r²SCAN gives KZn4AsP2 in No. 166 an effective hole mass m<sub>h</sub>* along the direction of largest mass of 4.57 m₀, a splitting between the top two valence bands at the VBM of 0.00 eV, a closest approach in energy of the next band to the lowest conduction band in the vicinity of the CBM of 0.55 eV, a smallest energy separation to the next band among states near the valence band maximum of 0.00 eV and a conduction-band complexity factor of 17.5. r²SCAN predicts that antiperovskite Li<sub>3</sub>HSe has a V/N of 12.2 Å3/atom. HSE06, of the electrons alone, at long wavelengths predicts that cubic NaTl<sub>2</sub>InF<sub>6</sub> in Fm-3m has a birefringence δ of 0.000 and an index of refraction of 1.620. HSE gives orthorhombic HgTaO<sub>3</sub> in Amm2 a mass density of 11.06 g/cc and an energy above the lowest-energy combination of other phases of 307 meV atom⁻¹. G0W0 from r²SCAN predicts that Cs2LaAcO4 in P-3m1 has a lowest direct E<sub>g</sub>^QP (G0W0 from r2SCAN) of 4.70 eV and a minimum direct gap minus fundamental gap from G0W0 on top of r2SCAN of 0.00 eV. r²SCAN+rVV10 gives tetragonal CsCrH<sub>3</sub> in I4/mcm an E<sub>f</sub> of -0.07 eV atom⁻¹. r²SCAN gives Zr<sub>2</sub>AlC MAX phase a magnetization M of 0.00 μB per atom. r²SCAN predicts that BaCa2PN in Cc has a mass density of 3.56 g/cc, an energy above the lowest-energy combination of other phases of 52 meV atom⁻¹ and a crystal binding energy relative to isolated atoms of 3.97 eV atom⁻¹.